First-principles data

baddeleyite (ZrO<sub>2</sub>), (La<sub>Zr</sub> + Sr<sub>Zr</sub>) complex by HSE (remark: the host may rearrange around La_Zr–Sr_Zr(0); the host may rearrange around La_Zr–Sr_Zr(-1)) => trap level E<sub>t</sub> − E<sub>v</sub> (0/−) 0.83 eV, trap depth E<sub>c</sub> − E<sub>t</sub> (0/−) 4.38 eV
HfS3 (P21/m), S vacancy, site 2e at 0.62 0.25 0.83, in the growth that favours it most by r²SCAN+rVV10 with HSE06 band edges => formation energy (E<sub>F</sub> = E<sub>g</sub>/2) 0.25 eV
(100) SrAl<sub>2</sub>O<sub>4</sub> surface (C2), Sr termination above 2 O, from the bulk band edges by r²SCAN => valence band maximum below the vacuum level 5.7 eV
(1 1 0)-oriented HoFe₄Al₈ surface (#139), terminated by 2 Fe over 2 Al and, on the other side, terminated by 2 Al over 2 Al and HoFe₂ by r²SCAN => mean surface energy γ 2.00 J m⁻², azimuthally averaged mean surface stress (tensile > 0) 0.9 N/m
(100) Na<sub>3</sub>SbO<sub>3</sub> surface (I-43m), Na termination above 2 Na, from the bulk band edges by HSE => valence band maximum below the vacuum level 4.7 eV
(31-3) MgHgS<sub>2</sub> surface (Cm), MgHgS<sub>2</sub> termination above MgHgS<sub>2</sub>, from the bulk band edges by HSE => CBM depth below vacuum 4.4 eV
(110) ScAu<sub>2</sub> surface (I4/mmm), ScAu<sub>2</sub> termination above ScAu<sub>2</sub> by r²SCAN => surface energy 1.2 J m⁻²
rutile GeO2 (P42/mnm), vacancy of Ge next to interstitial H by HSE (remark: the host may rearrange around v_Ge–H_i(+1); v_Ge–H_i can rearrange into a lower defect; another spin is within 0.1 eV) => total magnetic moment in charge state +1 0 Bohr magnetons